Relaxed structures from a DFT study of one N2 molecule in amorphous TiO2

They can include metastable forms, forms that only their symmetry keeps from distorting, and reference structures, such as a clean host or a free molecule. Many lattices were held, and may come from another functional. Learned potentials proposed many of the starting structures, and made any amorphous part.

A cell of the film with one added N2 (2 N, 72 O and 36 Ti atoms), relaxed in r2SCAN+rVV10:
110
Lattice="10.5859 0.2102 0.2485 0.2099 10.8415 0.0935 0.2492 0.0987 10.7873" pbc="T T T"
O 7.601 3.524 0.329
Ti 4.256 8.196 0.344
O 4.988 10.139 0.319
O 10.242 9.601 0.498
O 6.781 1.083 0.595
Ti 5.837 2.717 0.647
O 4.444 4.35 0.698
O 1.523 4.815 0.696
Ti 6.76 10.175 0.848
Ti 3.36 0.335 0.919
O 9.547 4.593 0.955
O 3.292 6.685 0.969
O 0.198 6.848 0.956
O 4.325 1.775 1.268
O 7.782 6.503 1.307
O 5.928 7.976 1.321
O 1.586 10.86 1.445
O 9.659 1.826 1.468
Ti 7.958 4.656 2.018
Ti 1.655 6.15 2.008
Ti 10.412 8.732 2.112
O 6.21 3.862 2.207
Ti 0.213 1.062 2.462
O 1.575 2.293 2.559
Ti 4.574 4.774 2.597
O 1.565 8.155 2.585
O 7.318 9.876 2.573
O 3.777 10.151 2.61
O 2.704 4.717 2.791
Ti 7.272 7.581 2.837
O 8.659 3.582 3.246
O 9.102 7.946 3.234
O 10.263 10.259 3.163
O 0.402 5.871 3.438
O 4.757 6.292 3.605
Ti 2.462 9.507 3.617
O 7.424 5.896 3.654
O 4.369 3.358 3.815
Ti 2.398 3.107 3.898
O 6.732 1.397 4.098
O 6.186 8.458 4.228
O 1.329 0.112 4.272
O 9.66 1.461 4.318
Ti 6.847 10.298 4.359
Ti 8.22 2.615 4.751
O 3.469 8.637 4.827
Ti 10.236 7.117 4.947
O 3.192 1.72 4.993
Ti 5.188 2.161 5.045
N 2.281 6.144 5.024
Ti 10.076 10.511 5.049
O 6.568 3.654 5.065
N 2.613 5.081 5.097
Ti 4.813 7.371 5.093
O 0.45 8.589 5.141
O 1.027 3.005 5.152
O 8.339 10.006 5.28
Ti 7.377 5.262 5.522
O 5.398 10.905 5.501
O 8.994 4.174 5.727
O 8.659 6.853 5.851
Ti 1.605 1.293 6.045
O 6.327 6.683 5.991
O 8.189 1.741 6.529
O 10.818 6.18 6.526
O 4.186 6.209 6.599
O 10.76 11.094 6.745
O 5.047 2.584 6.819
O 2.642 10.318 6.75
Ti 10.585 4.343 6.876
Ti 4.503 10.12 6.933
Ti 1.191 9.068 7.033
O 5.083 8.471 7.112
O 0.254 2.287 7.343
O 2.157 7.659 7.289
O 1.749 4.322 7.416
O 2.67 1.818 7.514
O 6.702 4.875 7.468
Ti 2.625 5.918 7.71
Ti 9.114 6.849 7.774
O 10 8.487 7.775
Ti 9.247 1.341 7.858
Ti 5.64 6.646 7.874
O 4.818 0.314 8.244
O 9.288 5.001 8.201
O 7.456 7.409 8.298
Ti 4.434 2.076 8.409
O 0.953 9.593 8.836
O 8.928 10.671 8.824
Ti 1.571 2.448 8.938
O 4.168 5.78 8.89
Ti 7.366 4.088 8.965
O 8.648 2.637 9.096
O 1.723 6.088 9.357
O 5.881 2.929 9.486
O 3.197 3.38 9.492
Ti 9.687 9.224 9.536
O 0.287 1.244 9.664
O 0.448 3.739 9.665
O 5.457 7.758 9.706
O 9.478 7.118 9.831
O 6.868 5.574 9.907
O 2.747 0.99 10.004
Ti 3.327 5.001 10.421
Ti 7.271 7.286 10.443
Ti 1.588 10.487 10.363
Ti 10.805 5.861 10.624
O 8 9.11 10.569
O 2.977 9.285 10.688
Ti 9.657 2.942 10.767

A cell of the film with one added N2 (2 N, 72 O and 36 Ti atoms), relaxed in r2SCAN+rVV10:
110
Lattice="10.5975 0.0879 -0.1229 0.0894 10.5452 -0.0913 -0.128 -0.0892 11.1248" pbc="T T T"
O 5.269 6.222 -0.053
Ti 2.955 2.208 0.023
O 9.817 7.12 -0.004
Ti 6.624 4.923 0.098
O 8.877 9.54 0.081
Ti 10.621 8.67 0.164
O 10.565 4.627 0.353
O 7.138 1.031 0.625
O 3.679 3.99 0.675
O 1.367 2.329 0.904
O 3.997 8.535 0.941
Ti 10.335 1.408 0.97
O 4.363 1.612 1.083
O 6.619 8.286 1.221
O 0.754 10.261 1.194
O 6.803 3.489 1.251
Ti 7.786 9.873 1.461
Ti 2.687 6.975 1.556
O 1.078 7.93 1.709
Ti 5.901 1.829 1.925
O 7.202 5.798 2.02
Ti 0.614 4.047 2.07
O 1.968 5.362 2.13
O 9.072 0.466 2.252
O 9.896 2.74 2.25
O 4.186 6.154 2.516
Ti 4.497 9.431 2.468
O 6.008 10.572 2.457
Ti 1.451 9.577 2.846
O 2.991 0.089 2.869
Ti 3.545 4.401 2.946
O 5.115 3.41 3.043
O 8.286 8.802 2.999
Ti 6.827 4.293 3.13
Ti 7.008 7.332 3.112
O 2.986 8.24 3.134
O 2.161 3.104 3.213
O 7.313 2.265 3.405
O 10.455 5.059 3.381
Ti 8.975 1.664 3.629
O 5.404 8.204 3.653
O 0.782 0.654 3.853
Ti 2.39 1.551 4.16
O 0.418 8.753 4.174
O 6.055 5.788 4.293
Ti 4.003 6.927 4.314
O 8.083 4.443 4.469
O 8.125 7.152 4.636
O 3.547 4.973 4.68
O 4.088 1.353 4.843
Ti 9.204 8.696 4.809
O 8.893 0.277 4.991
O 9.966 2.71 4.957
Ti 9.999 4.532 5.002
O 2.252 6.888 5.005
O 6.24 10.147 5.385
O 3.141 9.465 5.508
Ti 1.593 8.514 5.815
O 1.745 1.969 5.881
Ti 7.209 5.617 5.86
O 10.345 7.678 6.016
Ti 4.525 0.135 6.093
O 4.365 6.796 6.229
Ti 0.008 1.152 6.286
O 0.928 4.978 6.341
O 9.053 5.429 6.412
Ti 2.85 5.556 6.499
O 8.347 9.057 6.484
O 0.689 10.068 6.469
Ti 7.475 0.289 6.555
O 6.054 1.552 6.941
O 3.343 3.827 7.016
O 6.51 4.329 6.979
O 6.714 7.108 6.976
O 8.939 1.489 7.168
Ti 10.489 6.346 7.266
O 1.845 7.366 7.402
O 4.854 9.288 7.53
O 3.437 0.891 7.65
Ti 2.419 2.41 7.649
Ti 4.931 7.5 7.888
O 0.6 2.024 8.011
Ti 6.071 2.986 8.149
Ti 7.802 8.175 8.099
O 7.373 10.178 8.397
O 3.643 5.949 8.48
O 9.068 6.975 8.465
O 9.612 4.127 8.739
N 9.743 9.521 8.677
Ti 9.486 2.412 8.766
N 10.57 10.26 8.759
O 7.492 2.381 9.105
O 0.723 5.918 9.102
Ti 4.123 10.336 9.135
Ti 2.153 7.188 9.313
O 6.351 7.688 9.265
O 5.171 1.455 9.356
O 3.814 8.289 9.437
O 2.763 3.204 9.518
O 5.448 4.06 9.72
Ti 6.715 0.706 9.923
Ti 9.741 5.51 10.12
O 1.183 8.441 10.14
O 2.711 0.509 10.205
Ti 3.73 4.732 10.191
O 7.909 5.244 10.354
O 5.538 9.876 10.365
O 9.597 1.615 10.451
O 2.611 6.224 10.899
Ti 5.354 7.991 10.891

A cell of the film with one added N2 (2 N, 72 O and 36 Ti atoms), relaxed in r2SCAN+rVV10:
110
Lattice="10.5975 0.0879 -0.1229 0.0894 10.5452 -0.0913 -0.128 -0.0892 11.1248" pbc="T T T"
O 5.228 6.227 -0.06
O 9.986 7.097 -0.096
Ti 2.981 2.233 -0.004
Ti 10.56 8.747 -0.015
Ti 6.641 4.948 0.104
O 8.766 9.443 0.069
O 0.109 4.416 0.444
O 7.154 1.037 0.645
O 3.648 4.049 0.653
O 1.383 2.281 0.906
O 3.912 8.567 0.903
Ti 10.324 1.379 0.97
O 4.412 1.687 1.034
O 0.74 10.265 1.097
O 6.859 3.511 1.246
O 6.439 8.343 1.31
Ti 2.646 6.984 1.52
Ti 7.728 9.871 1.488
O 1.111 8.023 1.561
Ti 5.918 1.864 1.936
O 7.062 5.842 2.011
Ti 0.778 3.885 2.082
O 1.941 5.379 2.135
O 9.071 0.421 2.248
O 9.889 2.746 2.239
N 9.623 6.127 2.217
Ti 4.512 9.397 2.442
O 4.18 6.198 2.51
O 5.883 0.075 2.564
O 3.03 0.089 2.85
Ti 1.463 9.608 2.771
Ti 3.614 4.443 2.933
N 9.879 6.952 2.916
O 5.168 3.432 3.04
O 8.143 8.839 3.045
O 2.341 3.028 3.1
Ti 6.888 4.315 3.134
O 2.94 8.247 3.116
Ti 6.875 7.347 3.175
O 7.375 2.279 3.421
Ti 9.026 1.641 3.635
O 0.797 0.756 3.681
O 5.322 8.231 3.739
O 0.304 4.512 3.806
Ti 2.419 1.533 4.149
O 0.479 8.93 4.18
O 6.062 5.726 4.314
Ti 3.893 6.945 4.325
O 8.227 4.54 4.397
O 3.504 4.993 4.66
O 7.976 7.209 4.706
Ti 9.169 8.685 4.802
O 4.115 1.365 4.856
O 8.918 0.223 5.02
O 2.173 6.889 5.012
O 9.86 2.588 5.11
Ti 10.049 4.393 5.164
O 6.271 10.15 5.375
O 3.129 9.507 5.515
Ti 1.575 8.583 5.78
O 1.71 1.921 5.884
Ti 7.229 5.619 5.876
O 10.332 7.65 5.87
Ti 4.571 0.152 6.096
O 4.302 6.839 6.215
Ti 0.019 1.074 6.427
Ti 7.519 0.255 6.549
O 0.926 4.957 6.49
O 9.041 5.467 6.492
Ti 2.798 5.565 6.521
O 8.34 9.027 6.49
O 0.663 9.989 6.666
O 6.1 1.511 6.974
O 3.347 3.831 6.987
O 6.558 4.27 6.964
O 6.654 7.048 7.004
O 8.948 1.427 7.252
Ti 10.455 6.441 7.269
O 1.789 7.375 7.376
O 4.895 9.309 7.538
O 3.482 0.933 7.646
Ti 2.436 2.423 7.637
Ti 4.875 7.496 7.883
O 0.629 1.936 8.093
Ti 7.704 8.203 8.098
Ti 6.105 2.97 8.174
O 9.146 7.276 8.436
O 3.591 5.982 8.457
O 7.506 10.134 8.466
Ti 9.503 2.342 8.815
O 9.62 4.07 8.781
O 0.696 5.943 9.087
Ti 4.151 10.366 9.125
O 7.514 2.375 9.159
Ti 2.05 7.302 9.279
O 6.264 7.651 9.277
O 5.22 1.441 9.367
O 3.747 8.337 9.42
O 2.784 3.226 9.497
O 5.454 4.096 9.703
O 0.936 8.632 9.795
Ti 6.772 0.681 9.95
O 2.734 0.539 10.197
Ti 3.728 4.795 10.172
Ti 9.845 5.393 10.171
O 9.606 1.422 10.421
O 7.969 5.289 10.436
O 5.552 9.869 10.362
O 2.548 6.31 10.85
Ti 5.273 8.002 10.89

A cell of the film with one added N2 (2 N, 72 O and 36 Ti atoms), relaxed in r2SCAN+rVV10:
110
Lattice="10.5975 0.0879 -0.1229 0.0894 10.5452 -0.0913 -0.128 -0.0892 11.1248" pbc="T T T"
Ti 5.433 8.163 -0.105
Ti 2.953 2.348 0.017
O 9.843 7.121 -0.008
Ti 10.471 8.761 -0.048
O 8.73 9.55 -0.007
O 5.231 6.256 0.103
Ti 6.682 5.025 0.184
O 10.436 4.539 0.434
O 7.245 1.107 0.614
O 1.332 2.312 0.849
O 3.501 4.082 0.76
Ti 10.318 1.438 0.918
O 4.46 1.692 0.853
O 4.025 8.633 1.041
O 0.589 10.265 1.083
O 6.671 8.244 1.216
O 6.938 3.558 1.29
Ti 7.726 9.895 1.49
Ti 2.647 7.118 1.595
O 1.027 8.032 1.551
Ti 5.956 1.92 1.788
O 1.853 5.466 2.134
O 7.127 5.829 2.102
Ti 0.571 4.082 2.177
O 9.056 0.422 2.289
O 9.896 2.702 2.308
O 5.864 0.063 2.389
O 2.648 0.257 2.388
O 4.054 6.299 2.65
Ti 4.275 9.781 2.63
Ti 1.283 9.545 2.745
O 5.025 3.46 2.813
Ti 3.457 4.493 2.813
O 8.138 8.864 3.074
O 2.116 3.122 3.156
Ti 6.749 4.322 3.189
Ti 6.86 7.394 3.173
O 2.824 8.487 3.167
O 7.269 2.245 3.378
O 10.367 5.044 3.447
Ti 8.948 1.662 3.638
O 5.3 8.35 3.714
O 0.745 0.636 4.002
Ti 2.337 1.493 4.048
O 0.308 8.718 4.138
O 5.953 5.869 4.334
O 3.904 0.416 4.375
O 7.983 4.427 4.54
Ti 3.977 7.071 4.492
O 8.058 7.126 4.633
O 3.455 4.819 4.664
O 2.151 6.771 4.848
Ti 9.135 8.65 4.8
O 8.939 0.252 5.016
O 9.948 2.67 5.029
N 5.532 3.216 5.142
Ti 9.885 4.489 5.07
N 4.844 2.471 5.593
O 3.38 8.779 5.622
O 6.274 10.364 5.56
O 1.986 1.866 5.823
Ti 1.47 8.263 5.787
Ti 7.138 5.647 5.932
O 10.326 7.583 5.99
Ti 4.529 10.222 5.956
Ti 0.25 1.05 6.21
O 0.801 4.892 6.328
Ti 2.732 5.306 6.284
O 4.27 6.519 6.333
O 8.965 5.429 6.487
O 8.378 9.002 6.483
O 0.954 9.97 6.451
Ti 7.706 0.323 6.579
O 6.617 7.175 6.93
O 6.829 1.894 7.031
O 3.213 3.785 7.156
O 6.484 4.529 7.22
O 9.287 1.294 7.267
Ti 10.454 6.286 7.343
O 3.673 0.74 7.425
O 1.792 7.15 7.37
O 5.067 9.226 7.581
Ti 2.609 2.243 7.929
O 0.832 1.981 7.993
Ti 4.885 7.389 7.976
Ti 7.69 8.195 8.095
Ti 6.356 3.042 8.325
O 9.087 7.189 8.44
O 7.631 10.132 8.462
O 9.753 4.111 8.744
Ti 9.684 2.355 8.762
O 3.713 6.038 8.751
Ti 4.258 10.342 9.04
O 5.426 1.44 9.166
O 0.682 5.952 9.181
O 7.74 2.414 9.337
Ti 2.054 7.307 9.314
O 6.238 7.571 9.303
O 3.674 8.465 9.374
O 2.838 3.358 9.57
O 2.809 0.865 9.778
O 0.879 8.612 9.778
Ti 6.922 0.681 9.916
O 5.477 4.067 9.941
Ti 9.75 5.452 10.2
O 9.789 1.378 10.31
Ti 3.81 4.911 10.268
O 7.901 5.302 10.295
O 5.611 9.893 10.34
O 2.543 6.448 10.951

A cell of the film with one added N2 (2 N, 72 O and 36 Ti atoms), relaxed in r2SCAN+rVV10:
110
Lattice="10.5975 0.0879 -0.1229 0.0894 10.5452 -0.0913 -0.128 -0.0892 11.1248" pbc="T T T"
O 9.925 7.154 -0.052
Ti 10.608 8.768 0.012
O 8.898 9.587 -0.014
Ti 6.669 4.927 0.093
O 5.234 6.158 0.124
Ti 3.015 2.254 0.17
O 10.513 4.576 0.33
O 7.212 1.072 0.606
O 1.323 2.328 0.824
Ti 10.315 1.42 0.891
O 3.653 3.991 0.891
O 4.064 8.63 0.883
O 4.439 1.461 1.062
O 6.77 8.209 1.141
O 0.781 10.324 1.127
O 6.851 3.499 1.267
Ti 7.82 9.874 1.417
Ti 2.628 7.048 1.596
O 1.078 8.043 1.625
Ti 5.998 1.827 1.885
O 7.209 5.786 2.042
Ti 0.557 4.07 2.086
O 1.871 5.43 2.13
O 9.896 2.703 2.231
O 9.13 0.429 2.251
Ti 4.416 9.677 2.34
O 6.108 10.562 2.389
O 4.024 6.239 2.732
O 2.888 0.277 2.77
Ti 3.489 4.416 2.815
Ti 1.423 9.67 2.811
O 8.309 8.812 2.947
O 5.096 3.428 3.041
O 2.977 8.458 3.029
O 2.098 3.119 3.138
Ti 6.762 4.3 3.121
Ti 7.021 7.344 3.077
O 10.239 5.056 3.27
O 7.344 2.238 3.385
O 5.42 8.364 3.481
Ti 9.023 1.656 3.622
O 0.852 0.721 4.075
O 0.431 8.814 4.135
Ti 2.414 1.675 4.286
O 5.978 5.928 4.269
Ti 4.127 7.324 4.383
O 7.92 4.401 4.536
O 8.153 7.137 4.566
Ti 9.192 8.725 4.724
O 4.089 1.136 4.817
O 3.355 4.555 4.783
O 2.242 6.899 4.753
Ti 9.815 4.577 4.939
O 8.972 0.243 4.959
O 10.002 2.752 4.963
O 6.403 10.093 5.247
O 3.46 9.054 5.429
Ti 1.613 8.517 5.831
Ti 7.072 5.611 5.875
Ti 4.815 10.483 5.922
O 0.677 5.208 6.01
Ti 2.622 5.58 5.968
O 10.373 7.791 5.964
O 1.891 2.041 6.071
O 4.268 6.646 6.193
Ti 0.191 1.182 6.302
O 8.33 9.017 6.418
Ti 7.633 0.287 6.515
O 8.916 5.492 6.462
O 0.925 10.059 6.489
O 6.146 1.395 6.868
O 6.387 4.319 6.933
O 6.611 7.102 6.904
O 9.027 1.522 7.065
Ti 10.315 6.488 7.203
O 1.896 7.343 7.327
O 3.459 0.408 7.549
O 4.058 2.942 7.541
N 2.033 4.286 7.581
O 5.203 9.195 7.566
Ti 4.881 7.374 7.889
Ti 5.801 2.907 7.982
Ti 7.609 8.273 8.039
O 0.651 1.734 8.144
Ti 2.624 1.908 8.151
N 1.373 4.025 8.446
O 9.036 7.327 8.385
O 7.663 10.177 8.413
Ti 9.436 2.369 8.731
O 3.727 5.937 8.711
O 9.57 4.1 8.752
O 7.495 2.341 9.041
O 0.57 6.088 9.042
Ti 4.274 10.219 9.093
O 5.291 1.3 9.298
Ti 2.071 7.279 9.288
O 6.249 7.436 9.252
O 3.755 8.349 9.351
O 2.976 3.2 9.775
O 5.5 4.048 9.822
O 1.018 8.637 9.836
O 2.79 0.753 9.887
Ti 6.931 0.767 9.866
Ti 9.737 5.497 10.14
Ti 3.856 4.869 10.257
O 7.912 5.387 10.335
O 5.73 9.748 10.322
O 9.55 1.477 10.36
O 2.518 6.36 10.918
Ti 5.44 7.992 10.909

A cell of the film with one added N2 (2 N, 72 O and 36 Ti atoms), relaxed in r2SCAN+rVV10:
110
Lattice="10.5975 0.0879 -0.1229 0.0894 10.5452 -0.0913 -0.128 -0.0892 11.1248" pbc="T T T"
O 5.201 6.186 -0.099
O 9.884 7.178 -0.028
Ti 10.548 8.798 0.021
O 8.789 9.59 0.049
Ti 2.835 2.352 0.161
Ti 6.591 4.959 0.171
O 10.355 4.592 0.49
O 7.122 1.047 0.681
O 3.648 4 0.681
O 3.979 8.598 0.884
Ti 10.214 1.439 1.035
O 4.311 1.567 1.037
O 1.252 2.359 1.041
O 6.639 8.205 1.204
O 0.674 10.335 1.2
O 6.783 3.481 1.313
Ti 2.628 7.01 1.424
Ti 7.715 9.854 1.493
O 1.098 8.063 1.558
Ti 5.84 1.835 1.906
O 1.851 5.415 1.994
O 7.17 5.761 2.076
Ti 0.534 4.063 2.18
O 9.007 0.464 2.33
O 9.795 2.762 2.362
O 4.155 6.224 2.371
Ti 4.408 9.487 2.436
O 5.966 10.538 2.411
Ti 3.495 4.464 2.658
O 2.912 0.123 2.836
Ti 1.401 9.62 2.831
O 5.018 3.438 2.997
O 8.223 8.785 3.012
Ti 6.955 7.299 3.139
O 2.908 8.264 3.084
Ti 6.768 4.252 3.184
O 2.155 3.169 3.275
O 7.208 2.225 3.467
O 10.451 5.09 3.499
O 5.348 8.213 3.607
Ti 8.899 1.671 3.711
O 0.812 0.709 3.983
Ti 3.898 7.015 4.204
O 0.367 8.843 4.174
Ti 2.342 1.64 4.31
O 6.005 5.726 4.323
O 3.283 5.221 4.395
O 8.055 4.371 4.543
O 8.087 7.101 4.63
O 4.071 1.196 4.79
Ti 9.139 8.676 4.798
O 8.863 0.268 5.026
O 10.009 2.692 5.042
O 2.062 6.997 4.981
Ti 9.933 4.507 5.084
O 6.308 10.145 5.336
O 3.145 9.374 5.528
N 4.859 3.409 5.573
Ti 7.173 5.565 5.918
Ti 1.499 8.649 5.862
N 3.997 3.968 6.012
O 10.304 7.68 5.969
Ti 4.586 0.023 6.052
O 1.869 2.026 6.129
O 4.261 6.859 6.132
Ti 2.604 5.786 6.256
Ti 0.096 1.233 6.449
O 0.904 4.969 6.391
O 9.015 5.438 6.501
O 8.291 9.01 6.452
Ti 7.545 0.282 6.559
O 0.637 10.08 6.644
O 6.625 7.061 6.921
O 6.108 1.478 6.971
O 6.573 4.319 7.142
O 8.941 1.556 7.183
Ti 10.395 6.434 7.312
O 1.787 7.355 7.361
O 3.507 0.641 7.606
O 5.073 9.258 7.551
Ti 4.875 7.451 7.836
Ti 7.652 8.213 8.072
O 0.576 1.886 8.209
Ti 2.49 2.07 8.225
Ti 5.926 2.914 8.183
O 3.976 3.231 8.192
O 3.583 5.906 8.413
O 9.076 7.258 8.444
O 7.616 10.122 8.462
Ti 9.4 2.398 8.84
O 9.594 4.119 8.845
O 0.623 5.995 9.116
Ti 4.225 10.285 9.103
O 7.47 2.326 9.201
O 6.249 7.544 9.223
Ti 2.039 7.278 9.305
O 3.729 8.336 9.341
O 5.296 1.278 9.359
O 2.263 3.387 9.789
O 0.961 8.636 9.849
O 2.729 0.897 9.876
O 5.492 3.959 9.904
Ti 3.746 4.638 9.873
Ti 6.886 0.653 9.968
Ti 9.696 5.482 10.22
O 5.637 9.764 10.349
O 7.853 5.369 10.396
O 9.563 1.493 10.468
O 2.564 6.295 10.797
Ti 5.358 7.949 10.904

A cell of the film (72 O and 36 Ti atoms), relaxed in r2SCAN+rVV10:
108
Lattice="10.5975 0.0879 -0.1229 0.0894 10.5452 -0.0913 -0.128 -0.0892 11.1248" pbc="T T T"
Ti 2.932 2.226 0.037
Ti 6.584 4.883 -0.017
O 5.234 6.189 -0.041
O 9.899 7.151 -0.006
Ti 10.604 8.76 0.021
O 8.867 9.551 0.014
O 10.515 4.625 0.438
O 7.128 1.05 0.58
O 3.651 4.026 0.662
O 1.355 2.359 0.942
Ti 10.325 1.426 0.965
O 4.025 8.52 0.951
O 4.379 1.669 1.085
O 6.791 3.524 1.231
O 6.657 8.262 1.204
O 0.743 10.29 1.157
Ti 7.786 9.883 1.414
Ti 2.694 6.976 1.55
O 1.16 8.005 1.569
Ti 5.928 1.847 1.895
Ti 0.641 4.032 2.121
O 7.263 5.805 2.051
O 9.057 0.476 2.23
O 1.981 5.362 2.154
O 9.906 2.742 2.293
O 6.023 10.566 2.415
Ti 4.507 9.443 2.467
O 4.189 6.139 2.573
Ti 1.466 9.587 2.802
O 3.002 0.095 2.851
Ti 3.564 4.399 3.023
O 8.307 8.8 2.963
O 5.131 3.434 3.057
Ti 6.859 4.31 3.124
Ti 7.035 7.334 3.095
O 2.981 8.236 3.137
O 2.192 3.092 3.254
O 7.337 2.28 3.393
O 10.534 5.027 3.48
Ti 8.992 1.649 3.646
O 5.41 8.212 3.642
O 0.813 0.663 3.839
O 0.436 8.782 4.138
Ti 2.399 1.539 4.208
O 6.069 5.78 4.299
Ti 4.027 6.966 4.314
O 8.132 4.453 4.476
O 8.124 7.162 4.632
O 3.544 4.938 4.791
Ti 9.203 8.706 4.774
O 4.103 1.295 4.855
O 8.861 0.247 4.968
O 9.992 2.672 5.017
O 2.253 6.892 5.023
Ti 10.01 4.493 5.064
O 6.262 10.086 5.377
O 3.147 9.444 5.507
Ti 7.227 5.631 5.847
Ti 1.556 8.586 5.81
O 10.355 7.652 5.927
O 1.794 2.017 5.961
Ti 4.573 0.074 6.099
O 4.372 6.864 6.211
Ti 0.038 1.186 6.437
O 1.01 4.953 6.432
Ti 7.515 0.264 6.542
O 9.076 5.435 6.474
Ti 2.784 5.675 6.454
O 8.374 9.044 6.474
O 0.657 10.048 6.556
O 6.03 1.468 6.926
O 6.509 4.301 6.907
O 6.712 7.076 6.97
O 8.904 1.51 7.154
O 3.904 3.4 7.296
Ti 10.459 6.424 7.282
O 1.812 7.385 7.369
O 4.938 9.262 7.559
O 3.347 0.706 7.68
Ti 2.502 2.287 7.737
Ti 5.707 3.029 7.919
Ti 4.905 7.482 7.896
O 0.576 1.939 8.096
Ti 7.728 8.229 8.076
O 3.533 5.92 8.402
O 9.154 7.26 8.439
O 7.491 10.165 8.423
Ti 9.346 2.409 8.803
O 9.606 4.115 8.823
O 7.403 2.385 9.095
O 0.678 5.956 9.114
Ti 4.106 10.291 9.196
O 5.101 1.412 9.334
Ti 2.065 7.269 9.293
O 6.307 7.614 9.261
O 3.761 8.274 9.427
O 2.658 3.217 9.561
O 5.389 4.068 9.666
O 0.968 8.612 9.822
Ti 6.727 0.804 9.853
Ti 3.674 4.761 10.188
Ti 9.751 5.497 10.188
O 2.704 0.507 10.271
O 7.895 5.348 10.344
O 9.602 1.542 10.428
O 5.552 9.829 10.36
O 2.554 6.298 10.87
Ti 5.383 7.991 10.898
